Calculated properties

Task: estimate the PBEsol result for TaRu3Co2 (P-6m2).
Answer: ΔEf 0.17 eV per atom

Task: estimate the PET-MAD-S 1.6 (machine-learned potential) result for AgAl2AsTe2 (I-4m2).
Answer: ΔEf -0.48 eV per atom

Task: estimate the MS1 result for Pd3Ge (I4/mcm).
Answer: ΔEf -0.50 eV per atom

Task: estimate the r2SCAN result for Zn3Se2Te (P3m1).
Answer: ΔEf -0.73 eV per atom

Task: estimate the PBEsol result for WMoRhPt (Pmmm).
Answer: ΔEf -0.25 eV per atom

Task: estimate the rVV10 result for HfNb3S6Te2 (P3m1).
Answer: ΔEf -1.03 eV per atom

Q: What does r2SCAN give for Li2PtSb (F-43m)?
A: The ΔEf is -0.73 eV per atom.

Task: estimate the PET-MAD-S 1.6 (machine-learned potential) result for LuSc2InN4 (P4/mmm).
Answer: ΔEf -1.61 eV per atom

Q: What does HSE06 give for PtAu3Al8 (Pm-3m)?
A: The ΔEf is -0.59 eV per atom.

Q: What does PBEsol give for WSO2 (Cmmm)?
A: The ΔEf is -1.22 eV per atom.

Task: estimate the PET-OMat-S (machine-learned potential) result for LaSiAl (P6_3/mmc).
Answer: ΔEf -0.66 eV per atom

Q: What does PET-OMAD-S (machine-learned potential) give for Ta3TiCN3 (Pm)?
A: The ΔEf is -1.17 eV per atom.